formula & symmetry & case & method & remark & result \\
\hline
Ga-Zn-O in the amorphous phase (Ga:Zn at. ratio 1:1) & - & Ga atom (bonded to 4 O; 3.82 Å from the defect) at an O vacancy holding one H (charge -1; as H on metal; the missing O was bonded to 2 Ga and 2 Zn; nearest metals Zn at 1.9 Å, Ga at 2.1 Å, Ga at 2.1 Å, Zn at 2.2 Å and Zn at 3.2 Å) & DFT (r2SCAN) & not checked against measurements; a learned potential made the glass; metals trap two of the electrons, and in HSE06 such forms are almost never as stable as charge +1; without the cell's charged background, about 0.2 eV higher per unit of positive charge; with the core hole its sign may differ & Ga 1s XPS binding energy shift (initial-state approximation) referenced to the mean of all Ga sites in the defect-free film 0.12 eV; initial-state chemical shift of the Ga 1s XPS binding energy from the same atom's defect-free value -0.01 eV \\
monoclinic hafnium dioxide & - & N in an interstitial position neighboring N in an interstitial position (N$_{\mathrm{i}}$–N$_{\mathrm{i}}$), charge +1, spin 1/2, about C1 symmetry, nucleus: N with 1 N at 1.31 Å, 1 O at 1.38 Å and 3 Hf at 2.12 to 2.87 Å, part of the defect and with the most spin & hybrid DFT (HSE06) & this charge is never the stable one & ¹⁴N Fermi contact hyperfine constant 65.0 MHz; ¹⁴N anisotropic hyperfine constant b (A∥ = a + 2b) 23.1 MHz; ¹⁴N nuclear quadrupole coupling constant 5.39 MHz; electric field gradient asymmetry parameter 0.48; net spin within the atom's Voronoi cell 0.382 electrons; N$_{s}$↑ − N$_{s}$↓ in the atom's PAW sphere 0.025 electrons \\
H-terminated Si(100)-(2×1), one H per surface dimer atom & - & acetic acid adsorbed, 1.18 nm² cell, gas at 10 Pa & transition-state theory on rev-vdW-DF2//r2SCAN+rVV10 & not checked against measurements & log10(equilibrium coverage) of the molecularly adsorbed species at 250 °C, as a fraction of sites and with reactions neglected -9.3 \\
low-density amorphous InGaZnO$_{4}$ (5.24 g/cm³) with one O atom replaced by N & - & at an O site originally bonded to Zn at 2.00 Å, In at 2.04 Å, In at 2.05 Å, Fermi level at the conduction band minimum, against ½N2 and ½O2 & hybrid DFT (HSE06) & a learned potential made the glass; not checked against measurements, and a related check on crystals missed; a single hole may be bound too weakly; one site in one model & defect formation energy E^f[X^q] for q = 0 4.47 eV \\
GaAs (F-43m) with Zn replacing 1.56% of the Ga atoms (3.4×10²⁰ cm⁻³) & - & periodic array of neutral dopants, at the undoped r2SCAN lattice & DFT (r2SCAN) & not checked against measurements & calculated E$_{g}$(strained) − E$_{g}$(unstrained) for the dopant-induced lattice strain alone 0.005 eV \\
gas-phase reaction [La(NEt2)3]2 → 2 La(NEt2)3 & - & - & a collision-limit estimate on PBE0-D3(BJ) & not checked against measurements & maximum possible log10 k∞ at 200 °C, k∞ in s⁻¹ -1.8; maximum possible log10 k∞ at 300 °C, k∞ in s⁻¹ 2.2; maximum possible log10 k∞ at 400 °C, k∞ in s⁻¹ 5.0 \\
wz-GaN with a cation-site In concentration of 8.33% & - & (0001) film at -1% biaxial strain, one quasi-random Ga44In4N48 cell, single domain & DFT (r2SCAN) & not checked against measurements & piezoelectric stress coefficient e$_{33}$ 0.67 C/m2; piezoelectric stress coefficient e$_{31}$ -0.53 C/m2; piezoelectric stress coefficient e$_{15}$ -0.35 C/m2; effective piezoelectric stress coefficient e$_{31}$,f of a clamped film -0.70 C/m2 \\
gas-phase dissociation CuF(vtms) → Cu(vtms) + F & - & vtms: vinyltrimethylsilane & B2GP-PLYP-D3(BJ)//ωB97X-D3(BJ) & not checked against measurements & D_0 5.86 eV \\
NiAl & Pm-3m & Ta on Al's site, rich limits set by the pure elements or spontaneous vacancies, ignoring other compounds & optB86b-vdW on r2SCAN geometries & not checked against measurements & dissolution energy of Ta from bulk Ta (Ni-rich) -0.01 eV; dissolution energy of Ta from bulk Ta (Al-rich) 1.05 eV \\
gas-phase reaction Ti(OtBu)4 + HF → TiF(OtBu)3 + tBuOH & - & - & ωB97M-V//PBE0-D3(BJ) & not checked against measurements; the reactants first form a complex; the barrier from the reactants' complex may be much higher & single-step enthalpy barrier at 298 K from separated reactants -24.7 kJ mol⁻¹; G$_{TS}$ − ΣG(separated reactants) at 298 K and 1 bar, one step 24 kJ mol⁻¹; G$_{TS}$ − ΣG(separated reactants) at 500 K and 1 bar, one step 58 kJ mol⁻¹; G$_{TS}$ − ΣG(separated reactants) at 700 K and 1 bar, one step 91 kJ mol⁻¹ \\
rutile TiO2 & - & (111) film clamped to the lattice of WO2, space group C2/c, the ideal rutile cell's axes a ≤ b & DFT (LDA) & the same calculation in r2SCAN+rVV10 missed its lab check; r2SCAN+rVV10 missed a lab check of how strain shifts anatase's soft mode; undoped rutile TiO2 comes out much too soft & frequency of the soft mode polarized along a 134 cm⁻¹; wavenumber of the soft transverse optical phonon polarised along b 134 cm⁻¹; polar soft-mode frequency ω$_{SM}$ along c 96 cm⁻¹; relative contribution of the soft mode to the lattice dielectric constant along a 0.15; Δε$_{soft}$/ε$_{ion}$ along b 0.15; soft-mode fraction of the ionic dielectric constant along c 0.22 \\
C dangling bond (backed by three C, a C on a Si site of the top layer) with added Cl near the interface of SiO2 on the polar faces of 4H-SiC (model 4) & - & 1.1 Å into the 4H-SiC from interface 1, the Si face, (0001), of 4H-SiC against SiO2 & hybrid DFT (HSE06) & one site in one model & net spin polarization N↑ − N↓ in charge state 0 0.00 Bohr magnetons; distance from the Cl atom to its nearest bonded neighbor, C, in the 0 charge state 1.794 Å; IAO partial charge on Cl (charge state 0) -0.03 e \\
substoichiometric polar Pca2_1 HfO$_{2}$ with uncompensated oxygen vacancies occupying 1.56% of the O sublattice & - & (111) film at 0% biaxial strain, Hf32O63 cell, single domain, axis 1 the long one and 3 along the polarization as counted from fluorite & r2SCAN+rVV10 & not checked against measurements & piezoelectric stress coefficient e$_{33}$ -1.51 C/m2; piezoelectric stress coefficient e$_{31}$ -1.47 C/m2; piezoelectric stress coefficient e$_{32}$ -1.43 C/m2; piezoelectric stress coefficient e$_{15}$ -0.21 C/m2; piezoelectric stress coefficient e$_{24}$ 0.64 C/m2 \\
tetragonal zirconium oxide & - & As atom occupying a Zr lattice site (As$_{\mathrm{Zr}}$) & hybrid DFT (HSE06) & - & shortest As–O bond length, q = +1 1.71 Å; distance of the As atom from the lattice site, charge +1 0.00 Å; shortest As–O bond length, q = -1 1.81 Å; distance of the As atom from the lattice site, charge -1 0.51 Å \\
amorphous In-Ga-Zn-O (In:Ga:Zn = 2:2:1) & - & O atom (of a hydroxyl; neighbours Ga at 1.87 Å (which has 4 O), In at 2.21 Å (5 O); H at 0.978 Å; 0.98 Å from the defect) at interstitial H (charge -1; as a hydroxyl; nearest metals Ga at 2.5 Å, In at 2.7 Å, Ga at 3.2 Å, In at 3.2 Å and Ga at 3.5 Å) & HSE06 on r2SCAN geometries & such values missed their lab check; a learned potential made the glass; it may ionize in a larger cell; metals trap two of the electrons, and in HSE06 such forms are almost never as stable as charge +1; includes a lasting rearrangement of the glass; the sign means little, as η is near 1 & C_Q (e²qQ/h) of ¹⁷O -6.03 MHz; quadrupolar asymmetry parameter η$_{Q}$ 0.93 \\
SiO$_{2}$/GaN (polar faces) & - & O atom (bonded to 1 Si at 1.60 Å and 1 Ga at 1.79 Å with an angle of 108°; 2.8 Å into the amorphous SiO2 from the interface at the N face (000-1) of GaN) in a stack & HSE06 ΔSCF & atoms' shifts narrowly missed their lab check; one small model of the interface & ΔBE(O 1s) vs. the amorphous SiO$_{2}$ interior mean -1.60 eV \\
aqueous conversion of [Hf(HPO4)(OH)4(H2O)]²⁻ (octahedral, singlet, ligand bound by 1 phosphoryl O, protonated at phosphoryl O) to [Hf(HPO4)(OH)4]²⁻ (octahedral, singlet, ligand bound by 2 phosphoryl O, protonated at phosphoryl O) & - & balanced by liquid water; ligand, in any protonation state: phosphate & LC-ωPBE-D3(BJ)/SMD//B3LYP-D4 with no outer waters & not checked against measurements & standard Gibbs free energy change at 25 °C 4.2 kJ mol⁻¹ \\
the reaction SiHOCH(CH2N(CH3)2)(CH3)* → SiOCH(CH2N(CH3)2)(CH3)* + H* on Ni/Si-terminated NiSi(111) & - & - & RPBE//rev-vdW-DF2 & not checked against measurements; the surface itself rearranges & energy of reaction with all species adsorbed separately -1.30 eV \\
Hf/1T-PtSe$_{2}$ monolayer with one upper-face Se monovacancy (one Hf atom, no substrate) & - & - & RPBE on r2SCAN+rVV10 geometries & not checked against measurements; may not be converged; from below, a trap on the path costs more to leave & activation energy for passing through the sheet from above, starting from the landing site 2.93 eV; ΔE‡ for upward passage through the sheet, relative to the landing site on the lower face 0.14 eV \\
a free-standing (011) film of 8 cation layers cut from monoclinic (P21/c) Hf0.5Zr0.5O2 & - & Hf and Zr in alternate planes, with 4 H2O taken up on each face per 38 Å² cell & r2SCAN on r2SCAN+rVV10 geometries & the same calculation in r2SCAN+rVV10 missed its lab check & surface formation energy (mean of both faces, relative to the crystal and free H2O at 0 K) -0.53 J/m²; integral adsorption energy per H$_{2}$O, starting from the uncovered film (negative for exothermic uptake) -1.289 eV \\
methyl-functionalized amorphous SiO$_{2}$ (model of SiOCH) with 2.8 Si-CH$_{3}$/nm² and 1.4 OH/nm² & - & reaction O-[C6H15Si]* + Ru(EtCp)2 → O-Ru(EtCp)* + [C6H15Si]EtCp (Ru(EtCp)2 = bis(ethylcyclopentadienyl)ruthenium) at a full inhibitor layer of (tert-butyl)(dimethylamino)dimethylsilane (bound by SiMe2(tBu)(NMe2) + H* → SiC6H15* + C2H7N; 0.7 per nm²), 1.45 nm² cell & ωB97M-V//r2SCAN+rVV10 & not checked against measurements; a structure isn't fully relaxed; from a constrained structure, not a true saddle; one patch of a glass that a learned potential made; the slab may have a lower form & TS energy relative to separated reactants 2.46 eV; barrier height measured from the adsorbed state 3.39 eV \\
tetragonal P4mm PbZr$_{0.5}$Ti$_{0.5}$O$_{3}$(001) ferroelectric capacitor with Al(001) electrodes under short-circuit boundary conditions & - & 17 cation planes thick, ending in (Zr,Ti)O2, ordered alloy, fcc Al strained to fit the film, abrupt single-domain model & RPBE on r2SCAN+rVV10 geometries & the same calculation in HSE06 missed its lab check; carriers spilled into the film in r2SCAN+rVV10, so barriers and fields reflect a pinned band edge, not the interface & E$_{C}$ − E$_{F}$ at the interface that the polarisation points away from -0.22 eV; n-type SBH (polarization into the interface) 0.52 eV; E$_{F}$ − E$_{V}$ at the interface that the polarisation points away from 2.70 eV; hole barrier height for polarization directed toward the interface 1.96 eV \\
carborundum & No. 216 & Si-site Tl at the (111) ISF, charge -1 & HSE06 on r2SCAN geometries (VASP) & not checked against measurements; uncertain by about 0.01 eV from the potential step across the fault & dopant segregation energy at the site closest to the fault plane, taken from the side of the polar fault with the lower dopant energy, negative values meaning segregation is favored 0.104 eV; minimum segregation energy over sites near the planar fault, for the side of the polar fault on which the defect has the lower energy, negative if bound to the fault -0.034 eV \\
the gas-phase dissociative electron attachment e⁻ + TiCp(OH) → Ti(OH) + Cp⁻ & - & - & r2SCAN-D4//ωB97X-D3(BJ) & not checked against measurements; a ground state's spin is unsure & thermochemical threshold at 0 K 2.70 eV \\
Hf$_{0.5}$Zr$_{0.5}$O$_{2}$:Ce (Pca2₁, Ce on 6.25% of cation sites) & - & clamped to the polar phase's (111) plane at -2% biaxial strain, in its own lowest orientation, one quasi-random Hf15Zr15Ce2O64 cell & r2SCAN+rVV10 & - & volume per cation 33.26 Å3; σ$_{in}$-plane, mean (+ tensile, − compressive) -8.0 GPa \\
the aqueous equilibrium [AsO2(OH)2]⁻ + C2H4O2 ⇌ [AsO2(C2H3O2)(OH)]⁻ + H2O & - & ligand, in any protonation state: acetate & PBE0-D3(BJ)/SMD//B3LYP-D4 with no outer waters & not checked against measurements, and ωB97M-V/SMD's mean absolute error on binding constants is 8.1 log units & log K value for the reaction at 25 °C -4.1 \\
the 180° domain wall on (31-40) in wurtzite CdSe & - & an IDB* with a kink every 3½ cells, whose step moves those kinks & r2SCAN+rVV10 & not checked against measurements & σ$_{DW}$ 119.6 mJ/m²; areal energy barrier for rigid domain-wall motion by one step 44.3 mJ/m²; electric field at which the barrier to whole-wall motion vanishes at 0 K 17 MV/cm; domain-to-domain polarization change, ΔP 98.0 μC/cm2 \\
bare Mo(110) & - & reaction Mo(NMe2)4 → C8H23MoN4* + H* (by C-H scission; Mo(NMe2)4 = tetrakis(dimethylamido)molybdenum) at a full inhibitor layer of (dimethylamino)trimethylsilane (bound by SiMe3(NMe2) → SiC5H14N* + ½ H2; 2.0 per nm²), 1.54 nm² cell, gas at 10 Pa & transition-state theory on optB88-vdW//r2SCAN+rVV10 & not checked against measurements; assumes that the H is carried off; with estimated vibrations & log₁₀ of the net reaction rate per surface site (s⁻¹) at 150 °C, side reactions ignored -12.3; log₁₀ of the net reaction rate per surface site (s⁻¹) at 250 °C, side reactions ignored -11.0; log₁₀ of the net reaction rate per surface site (s⁻¹) at 350 °C, side reactions ignored -10.0 \\
SiH$_{2}$I$_{2}$ on clean Rh(111) & - & coverage 1.01 per nm², reacted: split into SiH (on Rh), H (on Rh) and 2 × I (on Rh), 1 Si-H and 2 I-Si bonds opened & rev-vdW-DF2 & the same calculation in r2SCAN+rVV10 missed its lab check & reaction energy for chemisorption from the gas, with reaction at the surface (negative = exothermic) -5.48 eV \\
pair of neutral Ba and Tl atoms in vacuum & - & lowest electronic state found, relative to the separate atoms & scalar-relativistic r2SCAN & not checked against measurements & interaction energy ΔE$_{int}$ at 0.4 Å 9419.5 eV; interaction energy ΔE$_{int}$ at 0.45 Å 6620.5 eV; interaction energy ΔE$_{int}$ at 0.5 Å 4811.4 eV; interaction energy ΔE$_{int}$ at 0.6 Å 2676.0 eV; interaction energy ΔE$_{int}$ at 0.7 Å 1554.8 eV; interaction energy ΔE$_{int}$ at 0.8 Å 952.2 eV \\
surface reaction hfac(ads) + NH$_{3}$(ads) → Hhfac(ads) + NH$_{2}$(ads) on Ir(111) & - & Hhfac: hexafluoroacetylacetone (enol), hfac: hexafluoroacetylacetonate & harmonic transition-state theory on r2SCAN+rVV10//rev-vdW-DF2 & the same calculation in rev-vdW-DF2 missed its lab check on barriers & log₁₀(k_−1/s⁻¹), reverse step, per site with θ = 1 for each reacting adsorbate, T = 300 °C 9.0 \\
ZB indium monophosphide & - & O atom occupying a P lattice site neighboring an O atom occupying a P lattice site (O$_{\mathrm{P}}$–O$_{\mathrm{P}}$), in its lowest form at each charge & DD-r2SCAN & - & charge-state +2 relaxation volume, Fermi level pinned to the valence band edge -21.1 Å3; relaxation volume (charge state +2, electron reservoir at the CBM) 7.0 Å3; min. slope of formation energy vs. (001) biaxial tensile strain across orientational variants of the defect, q = +2, E$_{F}$ = VBM 71 meV/%; maximum dE_f/dε over defect orientations for biaxial tensile strain in the (001) plane, q = +2, E$_{F}$ at the VBM 92 meV/%; strain derivative of the defect formation energy for uniaxial stress along [110] (tensile strain positive), charge state +2, E$_{F}$ at the VBM, minimum over defect orientations -18 meV/%; max. dE_f/dε over orientations (uniaxial stress ∥ [110], tensile ε > 0, q = +2, E$_{F}$ = E$_{VBM}$) 88 meV/% \\